Relaxed structures from a DFT study of Fe on Ga's site at the threading edge (a-type) dislocation in GaN (P63mc)

They can include metastable forms and reference structures, such as a clean host or a free molecule. Learned potentials proposed many of the starting structures, and made any amorphous part.

The defect in the dipole's cell (FeGa339N340, charge +1, net moment 4 μB), relaxed in r2SCAN:
680
Lattice="27.1075 0 -0.0001 1.6682 27.6389 -0.0003 0 0 10.3674" pbc="T T T"
Ga 19.481 0.198 0.002
Ga 22.84 0.235 0.002
Ga 16.119 0.288 0.002
Ga 26.238 0.38 0
Ga 12.717 0.482 0.001
Ga 2.54 0.552 0
Ga 5.942 0.693 -0.001
Ga 9.314 0.666 0
Ga 16.753 17.01 0
Ga 1.456 17.225 -0.001
Ga 13.758 17.233 0
Ga 23.821 19.734 0.02
Ga 18.495 19.758 0.022
Ga 26.844 19.936 0.001
Ga 15.469 19.959 0.003
Ga 2.86 20.084 -0.001
Ga 12.355 20.101 0.001
Ga 24.721 22.531 0.008
Ga 17.564 22.567 0.01
Ga 28.109 22.719 0.001
Ga 4.325 22.849 -0.001
Ga 14.195 22.762 0.002
Ga 10.895 22.876 -0.001
Ga 19.436 25.141 0.011
Ga 22.845 25.116 0.011
Ga 16.009 25.345 0.005
Ga 26.279 25.282 0.005
Ga 2.575 25.456 0.001
Ga 12.623 25.531 0.001
Ga 5.945 25.586 0
Ga 9.282 25.616 0
Ga 21.128 22.347 0.057
N 21.16 19.404 1.712
N 18.025 8.426 1.943
N 21.158 8.38 1.943
N 24.297 8.43 1.942
N 14.93 8.565 1.943
N 27.402 8.575 1.941
N 3.317 8.8 1.932
N 11.913 8.779 1.935
N 6.133 9.197 1.883
N 9.095 9.177 1.886
N 19.625 11.173 1.934
N 22.693 11.172 1.933
N 16.587 11.309 1.936
N 25.737 11.308 1.935
N 1.623 11.539 1.934
N 13.598 11.532 1.936
N 4.559 11.833 1.918
N 10.667 11.82 1.92
N 7.617 11.945 1.914
N 21.158 13.914 1.92
N 18.147 14.036 1.927
N 24.173 14.025 1.925
N 15.179 14.291 1.937
N 27.144 14.286 1.935
N 3.017 14.528 1.932
N 12.204 14.525 1.933
N 6.07 14.663 1.929
N 9.158 14.662 1.93
N 19.681 16.713 1.909
N 22.636 16.698 1.906
N 16.761 17.043 1.939
N 25.557 17.025 1.936
N 1.448 17.246 1.939
N 13.767 17.256 1.941
N 4.509 17.386 1.938
N 7.613 17.435 1.938
N 10.713 17.391 1.939
N 18.452 19.782 1.946
N 23.863 19.761 1.944
N 26.868 19.948 1.939
N 15.445 19.974 1.942
N 2.869 20.086 1.944
N 12.346 20.106 1.946
N 6.028 20.165 1.945
N 9.196 20.172 1.946
N 19.481 0.169 1.969
N 22.835 0.201 1.968
N 16.126 0.255 1.97
N 26.233 0.343 1.964
N 12.724 0.448 1.968
N 2.536 0.516 1.964
N 9.317 0.642 1.971
N 5.942 0.668 1.97
N 17.84 2.917 1.961
N 21.153 2.888 1.96
N 24.483 2.946 1.96
N 14.499 3.032 1.963
N 0.75 3.083 1.96
N 11.097 3.233 1.968
N 4.168 3.271 1.966
N 7.635 3.444 1.98
N 19.527 5.624 1.953
N 22.787 5.631 1.953
N 16.264 5.697 1.956
N 26.068 5.716 1.954
N 12.962 5.849 1.96
N 2.286 5.877 1.958
N 9.559 6.121 1.972
N 5.703 6.15 1.97
N 21.135 22.291 2.018
N 17.567 22.541 1.972
N 24.722 22.506 1.969
N 14.193 22.744 1.962
N 28.112 22.695 1.96
N 4.325 22.83 1.956
N 7.614 22.89 1.956
N 10.893 22.861 1.958
N 19.444 25.104 1.982
N 22.841 25.079 1.981
N 26.274 25.246 1.968
N 16.017 25.312 1.97
N 2.571 25.423 1.962
N 12.628 25.505 1.966
N 5.942 25.56 1.963
N 9.282 25.593 1.964
Ga 19.722 18.506 2.547
Ga 22.592 18.488 2.543
Ga 19.49 2.024 2.592
Ga 16.148 2.109 2.592
Ga 22.827 2.053 2.591
Ga 26.199 2.183 2.591
Ga 12.76 2.297 2.594
Ga 2.496 2.358 2.593
Ga 5.927 2.53 2.596
Ga 9.335 2.505 2.597
Ga 21.158 4.732 2.589
Ga 17.878 4.761 2.589
Ga 24.447 4.788 2.588
Ga 0.663 4.919 2.588
Ga 14.577 4.876 2.589
Ga 4.056 5.11 2.593
Ga 11.203 5.076 2.594
Ga 7.643 5.312 2.633
Ga 16.429 7.536 2.59
Ga 19.576 7.463 2.589
Ga 22.743 7.469 2.588
Ga 25.9 7.552 2.588
Ga 1.901 7.7 2.589
Ga 13.33 7.677 2.59
Ga 4.911 7.912 2.588
Ga 10.318 7.89 2.591
Ga 21.159 10.209 2.587
Ga 18.067 10.258 2.588
Ga 24.255 10.261 2.587
Ga 15.02 10.404 2.588
Ga 27.309 10.412 2.587
Ga 3.196 10.639 2.583
Ga 12.03 10.623 2.584
Ga 6.113 10.985 2.582
Ga 9.113 10.971 2.583
Ga 19.621 12.989 2.584
Ga 22.695 12.987 2.584
Ga 16.589 13.138 2.586
Ga 25.734 13.135 2.584
Ga 1.606 13.38 2.583
Ga 13.614 13.376 2.585
Ga 4.579 13.642 2.585
Ga 10.645 13.633 2.586
Ga 7.614 13.743 2.585
Ga 21.155 15.705 2.579
Ga 18.126 15.846 2.582
Ga 24.191 15.834 2.58
Ga 15.188 16.133 2.588
Ga 27.133 16.124 2.586
Ga 3.02 16.353 2.587
Ga 12.199 16.353 2.588
Ga 6.074 16.48 2.587
Ga 9.152 16.48 2.588
Ga 16.863 18.882 2.597
Ga 25.45 18.86 2.595
Ga 1.363 19.078 2.588
Ga 13.848 19.091 2.59
Ga 4.471 19.214 2.587
Ga 10.751 19.22 2.588
Ga 7.613 19.262 2.587
Ga 19.193 21.526 2.598
Ga 23.095 21.498 2.598
Ga 15.799 21.784 2.589
Ga 26.498 21.752 2.588
Ga 2.708 21.91 2.587
Ga 12.503 21.933 2.588
Ga 5.985 21.995 2.587
Ga 9.243 22.004 2.588
Ga 21.139 24.184 2.601
Ga 24.606 24.344 2.594
Ga 17.675 24.383 2.594
Ga 28.024 24.526 2.591
Ga 14.273 24.582 2.592
Ga 4.288 24.665 2.59
Ga 7.617 24.728 2.59
Ga 10.932 24.7 2.591
Ga 22.829 26.949 2.594
Ga 19.458 26.976 2.594
Ga 26.234 27.09 2.593
Ga 16.052 27.162 2.594
Ga 2.536 27.26 2.592
Ga 5.933 27.406 2.592
Ga 9.291 27.444 2.592
Ga 12.651 27.354 2.593
Ga 7.608 8.458 2.713
N 21.158 4.747 4.546
N 17.881 4.775 4.547
N 24.444 4.806 4.545
N 0.656 4.941 4.547
N 14.583 4.893 4.55
N 16.437 7.532 4.535
N 19.579 7.465 4.536
N 22.741 7.472 4.535
N 25.891 7.551 4.533
N 1.881 7.69 4.528
N 13.35 7.664 4.53
N 4.874 7.885 4.517
N 10.353 7.862 4.521
N 7.606 8.161 4.505
N 18.062 10.249 4.529
N 21.159 10.205 4.528
N 24.259 10.254 4.528
N 15.013 10.386 4.529
N 27.315 10.396 4.527
N 3.204 10.62 4.523
N 12.021 10.602 4.526
N 6.127 10.944 4.5
N 9.098 10.926 4.502
N 19.614 12.979 4.52
N 22.701 12.978 4.519
N 16.574 13.119 4.524
N 25.749 13.117 4.522
N 1.621 13.36 4.526
N 13.599 13.354 4.528
N 4.593 13.62 4.518
N 10.63 13.609 4.52
N 7.614 13.723 4.514
N 21.154 15.694 4.503
N 18.11 15.825 4.512
N 24.207 15.813 4.509
N 15.18 16.112 4.531
N 27.142 16.105 4.529
N 3.029 16.337 4.528
N 12.19 16.335 4.53
N 6.077 16.468 4.527
N 9.148 16.467 4.527
N 19.689 18.474 4.457
N 22.625 18.455 4.452
N 25.446 18.842 4.531
N 16.867 18.863 4.535
N 1.36 19.068 4.536
N 13.851 19.078 4.538
N 4.471 19.21 4.537
N 10.752 19.214 4.538
N 7.614 19.26 4.537
N 5.984 22.007 4.547
N 9.246 22.013 4.548
N 19.49 2.043 4.556
N 16.147 2.131 4.556
N 22.829 2.076 4.554
N 26.199 2.213 4.552
N 12.758 2.325 4.559
N 2.496 2.39 4.557
N 9.332 2.528 4.568
N 5.928 2.553 4.567
N 4.05 5.136 4.556
N 11.207 5.1 4.559
N 7.64 5.323 4.591
N 19.214 21.523 4.576
N 23.069 21.494 4.574
N 15.815 21.79 4.56
N 26.481 21.761 4.559
N 2.7 21.922 4.55
N 12.511 21.941 4.552
N 21.137 24.196 4.579
N 17.676 24.405 4.565
N 24.603 24.367 4.564
N 14.275 24.604 4.558
N 28.02 24.554 4.556
N 4.287 24.69 4.553
N 7.619 24.748 4.553
N 10.933 24.72 4.555
N 19.456 26.995 4.565
N 22.83 26.969 4.564
N 26.235 27.12 4.557
N 16.05 27.189 4.56
N 2.537 27.293 4.556
N 5.936 27.434 4.558
N 12.649 27.38 4.56
N 9.291 27.467 4.559
Ga 19.481 0.198 5.186
Ga 22.841 0.235 5.185
Ga 16.118 0.288 5.186
Ga 26.239 0.381 5.184
Ga 12.716 0.483 5.185
Ga 2.54 0.553 5.184
Ga 5.942 0.693 5.183
Ga 9.314 0.667 5.184
Ga 17.839 2.94 5.181
Ga 21.155 2.911 5.181
Ga 24.486 2.974 5.18
Ga 0.751 3.115 5.179
Ga 14.496 3.06 5.18
Ga 4.17 3.307 5.179
Ga 11.093 3.266 5.18
Ga 7.633 3.457 5.182
Ga 19.529 5.633 5.177
Ga 22.787 5.642 5.177
Ga 16.268 5.705 5.176
Ga 26.065 5.728 5.174
Ga 2.281 5.89 5.169
Ga 12.967 5.858 5.171
Ga 9.556 6.145 5.168
Ga 5.705 6.18 5.167
Ga 18.025 8.417 5.178
Ga 21.159 8.374 5.178
Ga 24.297 8.422 5.177
Ga 14.932 8.547 5.179
Ga 27.4 8.56 5.177
Ga 3.309 8.777 5.176
Ga 11.919 8.755 5.178
Ga 6.163 9.14 5.154
Ga 9.061 9.118 5.156
Ga 19.62 11.156 5.178
Ga 22.698 11.155 5.177
Ga 16.574 11.286 5.179
Ga 25.75 11.286 5.177
Ga 1.636 11.514 5.175
Ga 13.585 11.505 5.176
Ga 4.58 11.803 5.171
Ga 10.645 11.789 5.172
Ga 7.616 11.919 5.169
Ga 21.158 13.889 5.176
Ga 18.128 14.005 5.179
Ga 24.191 13.996 5.177
Ga 15.158 14.262 5.177
Ga 27.165 14.258 5.176
Ga 3.037 14.504 5.177
Ga 12.183 14.5 5.178
Ga 6.078 14.646 5.176
Ga 9.15 14.644 5.177
Ga 19.662 16.672 5.164
Ga 22.655 16.657 5.161
Ga 16.742 17.014 5.181
Ga 25.575 16.998 5.179
Ga 1.462 17.227 5.182
Ga 13.753 17.235 5.183
Ga 4.517 17.375 5.181
Ga 7.613 17.427 5.18
Ga 10.705 17.379 5.182
Ga 23.859 19.734 5.172
Ga 18.455 19.756 5.176
Ga 26.869 19.94 5.189
Ga 15.443 19.963 5.19
Ga 2.871 20.086 5.183
Ga 12.344 20.103 5.185
Ga 6.028 20.168 5.182
Ga 9.196 20.174 5.182
Ga 21.127 22.341 5.231
Ga 24.723 22.537 5.199
Ga 17.562 22.572 5.199
Ga 28.113 22.722 5.186
Ga 14.191 22.766 5.186
Ga 4.327 22.851 5.183
Ga 7.614 22.907 5.182
Ga 10.893 22.878 5.183
Ga 19.434 25.141 5.194
Ga 22.848 25.116 5.194
Ga 16.008 25.348 5.189
Ga 26.28 25.285 5.189
Ga 2.576 25.458 5.185
Ga 12.622 25.533 5.185
Ga 5.945 25.588 5.183
Ga 9.281 25.617 5.184
Ga 21.163 19.207 5.289
N 26.233 0.342 7.148
N 2.536 0.516 7.148
N 17.84 2.917 7.145
N 21.153 2.889 7.144
N 24.484 2.947 7.143
N 14.499 3.033 7.147
N 0.75 3.083 7.144
N 4.168 3.271 7.15
N 19.527 5.624 7.137
N 22.787 5.631 7.137
N 16.264 5.697 7.14
N 26.068 5.716 7.138
N 12.962 5.849 7.144
N 2.287 5.877 7.142
N 18.025 8.426 7.127
N 21.158 8.38 7.126
N 24.297 8.43 7.126
N 14.93 8.564 7.127
N 27.403 8.575 7.125
N 3.317 8.8 7.116
N 11.913 8.779 7.119
N 6.133 9.197 7.066
N 9.095 9.176 7.07
N 19.625 11.173 7.117
N 22.693 11.171 7.117
N 16.587 11.309 7.12
N 25.738 11.307 7.119
N 1.624 11.539 7.118
N 13.598 11.532 7.12
N 4.559 11.832 7.102
N 10.667 11.82 7.104
N 7.617 11.944 7.098
N 21.158 13.914 7.104
N 18.146 14.034 7.113
N 24.175 14.023 7.111
N 15.178 14.29 7.121
N 27.145 14.284 7.119
N 3.018 14.527 7.115
N 12.203 14.525 7.117
N 6.07 14.662 7.113
N 9.158 14.661 7.113
N 19.678 16.712 7.085
N 22.641 16.693 7.081
N 16.758 17.041 7.123
N 25.561 17.023 7.12
N 1.45 17.246 7.122
N 13.765 17.256 7.124
N 4.51 17.386 7.122
N 7.613 17.435 7.122
N 10.712 17.391 7.123
N 21.167 19.481 7.085
N 18.431 19.779 7.111
N 23.887 19.757 7.107
N 26.879 19.949 7.129
N 15.435 19.974 7.132
N 2.873 20.086 7.129
N 12.342 20.106 7.131
N 6.028 20.165 7.13
N 9.196 20.173 7.13
N 14.195 22.744 7.147
N 28.11 22.695 7.145
N 4.325 22.83 7.141
N 7.614 22.89 7.14
N 10.893 22.862 7.142
N 2.57 25.422 7.147
N 12.628 25.505 7.15
N 5.942 25.56 7.147
N 9.282 25.594 7.148
N 19.481 0.171 7.153
N 22.835 0.203 7.151
N 16.125 0.257 7.153
N 12.724 0.448 7.152
N 9.317 0.642 7.155
N 5.942 0.668 7.154
N 11.097 3.233 7.152
N 7.635 3.444 7.164
N 9.559 6.121 7.155
N 5.703 6.15 7.154
N 21.133 22.318 7.188
N 17.574 22.538 7.163
N 24.711 22.501 7.162
N 19.442 25.11 7.165
N 22.842 25.085 7.164
N 26.272 25.245 7.153
N 16.018 25.311 7.155
Ga 19.712 18.512 7.714
Ga 22.609 18.489 7.709
Ga 19.49 2.025 7.775
Ga 16.147 2.11 7.776
Ga 22.828 2.054 7.775
Ga 26.199 2.183 7.775
Ga 12.76 2.297 7.778
Ga 2.496 2.358 7.777
Ga 5.927 2.53 7.78
Ga 9.335 2.505 7.781
Ga 21.158 4.732 7.772
Ga 17.878 4.762 7.773
Ga 24.447 4.788 7.772
Ga 0.663 4.919 7.772
Ga 14.577 4.876 7.773
Ga 4.056 5.11 7.776
Ga 11.203 5.076 7.778
Ga 7.643 5.312 7.816
Ga 16.429 7.536 7.773
Ga 19.576 7.463 7.772
Ga 22.743 7.469 7.772
Ga 25.9 7.552 7.772
Ga 1.901 7.699 7.773
Ga 13.33 7.677 7.774
Ga 4.911 7.912 7.772
Ga 10.318 7.89 7.774
Ga 21.159 10.209 7.77
Ga 18.067 10.258 7.772
Ga 24.255 10.261 7.771
Ga 15.02 10.404 7.772
Ga 27.309 10.412 7.771
Ga 3.196 10.639 7.767
Ga 12.029 10.623 7.768
Ga 6.113 10.985 7.765
Ga 9.113 10.971 7.767
Ga 19.621 12.989 7.767
Ga 22.695 12.987 7.766
Ga 16.588 13.138 7.769
Ga 25.735 13.134 7.768
Ga 1.607 13.38 7.767
Ga 13.613 13.376 7.768
Ga 4.579 13.642 7.769
Ga 10.645 13.633 7.77
Ga 7.614 13.743 7.769
Ga 21.155 15.71 7.752
Ga 18.128 15.848 7.763
Ga 24.19 15.833 7.762
Ga 15.188 16.132 7.77
Ga 27.135 16.123 7.768
Ga 3.021 16.352 7.771
Ga 12.198 16.352 7.772
Ga 6.074 16.48 7.771
Ga 9.151 16.48 7.771
Ga 16.862 18.883 7.77
Ga 25.453 18.861 7.768
Ga 1.367 19.078 7.773
Ga 13.844 19.09 7.775
Ga 4.473 19.214 7.772
Ga 10.749 19.22 7.773
Ga 7.613 19.262 7.772
Ga 19.225 21.502 7.755
Ga 23.052 21.467 7.751
Ga 15.805 21.784 7.769
Ga 26.49 21.751 7.767
Ga 2.707 21.91 7.77
Ga 12.504 21.933 7.771
Ga 5.985 21.995 7.771
Ga 9.243 22.004 7.772
Ga 21.138 24.192 7.779
Ga 24.601 24.338 7.776
Ga 17.679 24.379 7.777
Ga 28.022 24.525 7.775
Ga 14.274 24.581 7.775
Ga 4.287 24.665 7.774
Ga 7.617 24.728 7.774
Ga 10.932 24.7 7.775
Ga 19.457 26.978 7.778
Ga 22.83 26.952 7.777
Ga 26.233 27.089 7.776
Ga 16.053 27.161 7.777
Ga 2.536 27.26 7.776
Ga 5.933 27.406 7.775
Ga 9.291 27.444 7.776
Ga 12.652 27.354 7.777
Ga 7.608 8.458 7.897
N 19.771 18.473 9.65
N 22.548 18.451 9.642
N 19.49 2.043 9.739
N 16.147 2.131 9.74
N 22.829 2.075 9.738
N 26.199 2.212 9.736
N 12.758 2.324 9.743
N 2.496 2.39 9.74
N 21.158 4.747 9.73
N 17.881 4.775 9.731
N 24.444 4.806 9.729
N 0.656 4.941 9.731
N 14.583 4.893 9.733
N 4.05 5.136 9.74
N 11.207 5.1 9.742
N 16.437 7.532 9.718
N 19.579 7.465 9.719
N 22.741 7.472 9.719
N 25.891 7.552 9.716
N 1.88 7.69 9.711
N 13.35 7.665 9.714
N 4.874 7.886 9.701
N 10.353 7.862 9.704
N 7.606 8.161 9.689
N 18.062 10.249 9.713
N 21.159 10.204 9.712
N 24.259 10.254 9.711
N 15.014 10.387 9.713
N 27.314 10.398 9.711
N 3.203 10.621 9.707
N 12.021 10.602 9.709
N 6.127 10.944 9.683
N 9.098 10.927 9.686
N 19.614 12.978 9.703
N 22.701 12.977 9.702
N 16.578 13.124 9.708
N 25.745 13.122 9.707
N 1.619 13.361 9.71
N 13.601 13.355 9.712
N 4.592 13.621 9.702
N 10.631 13.61 9.704
N 7.614 13.724 9.698
N 21.154 15.687 9.68
N 18.13 15.839 9.698
N 24.188 15.826 9.695
N 15.189 16.114 9.714
N 27.133 16.107 9.712
N 3.025 16.338 9.712
N 12.195 16.336 9.714
N 6.076 16.469 9.711
N 9.149 16.468 9.711
N 25.393 18.839 9.715
N 16.922 18.86 9.719
N 1.34 19.066 9.722
N 13.872 19.076 9.724
N 4.464 19.21 9.721
N 10.759 19.214 9.722
N 7.614 19.26 9.721
N 23.022 21.468 9.75
N 15.824 21.786 9.742
N 26.47 21.757 9.74
N 2.696 21.92 9.734
N 12.515 21.939 9.735
N 5.982 22.006 9.731
N 9.247 22.012 9.731
N 17.682 24.399 9.749
N 24.595 24.359 9.747
N 14.278 24.601 9.742
N 28.017 24.55 9.74
N 4.286 24.688 9.737
N 7.619 24.747 9.737
N 10.934 24.718 9.738
N 19.456 26.995 9.749
N 22.83 26.969 9.748
N 26.233 27.117 9.741
N 16.051 27.187 9.744
N 2.536 27.292 9.739
N 5.935 27.433 9.742
N 12.649 27.379 9.744
N 9.291 27.466 9.743
N 9.332 2.527 9.751
N 5.928 2.553 9.751
N 7.64 5.323 9.775
N 19.252 21.503 9.752
N 21.137 24.196 9.765
Ga 6.163 9.14 10.338
Ga 9.061 9.118 10.34
Fe 21.17 19.434 10.304
Ga 17.839 2.94 10.365
Ga 21.155 2.911 10.365
Ga 24.486 2.974 10.364
Ga 0.751 3.115 10.363
Ga 14.496 3.06 10.364
Ga 4.169 3.306 10.363
Ga 11.094 3.266 10.364
Ga 7.634 3.456 10.365
Ga 19.529 5.633 10.361
Ga 22.787 5.642 10.36
Ga 16.268 5.705 10.36
Ga 26.065 5.728 10.358
Ga 2.28 5.89 10.353
Ga 12.968 5.858 10.355
Ga 9.556 6.145 10.352
Ga 5.705 6.18 10.35
Ga 18.025 8.417 10.362
Ga 21.159 8.374 10.361
Ga 24.297 8.423 10.361
Ga 14.933 8.548 10.363
Ga 27.399 8.561 10.361
Ga 3.309 8.778 10.359
Ga 11.92 8.755 10.361
Ga 19.62 11.155 10.362
Ga 22.698 11.154 10.361
Ga 16.576 11.288 10.362
Ga 25.748 11.288 10.361
Ga 1.635 11.515 10.359
Ga 13.586 11.506 10.36
Ga 4.58 11.803 10.355
Ga 10.645 11.789 10.356
Ga 7.616 11.919 10.353
Ga 21.158 13.884 10.358
Ga 18.134 14.011 10.361
Ga 24.186 14.001 10.36
Ga 15.16 14.263 10.362
Ga 27.163 14.259 10.36
Ga 3.036 14.504 10.361
Ga 12.184 14.5 10.362
Ga 6.077 14.646 10.36
Ga 9.15 14.644 10.361
Ga 19.689 16.673 10.365
Ga 22.629 16.657 10.363
Ga 25.565 16.994 10.365
Ga 4.515 17.375 10.365
Ga 7.613 17.426 10.364
Ga 10.707 17.378 10.366
Ga 6.026 20.167 10.366
Ga 9.199 20.173 10.366
Ga 7.614 22.906 10.366
